First-principles data

formula, case, method, remark, change in zero-point energy on sublimation [kJ/mol]
solid Na(C10H20O5)(hfac) (C10H20O5 has SMILES C1COCCOCCOCCOCCO1), "molecular crystal, space group P-1, 2 formula units per primitive cell, an ordered model of a disordered crystal", rev-vdW-DF2, this method missed its lab check on differences between like compounds, -5.3